Computed values

Calculations on a sheet of MoSeTe in Pmma (2 layers) with PBE+D3(BJ) yield an electron effective mass m* of 0.68 m_e. Calculations on tetragonal Li2ScInO4 in I-4m2 with DFT-PBE yield an electron effective mass m* of 0.43 m_e. Calculations on monoclinic Sr2HfZrS4O2 in C2/m with DFT-PBE yield an electron effective mass m* of 0.30 m_e. Calculations on monoclinic Ba3SrSi4N8 in Cm with revPBE+D3(BJ) yield an electron effective mass m* of 1.03 m_e.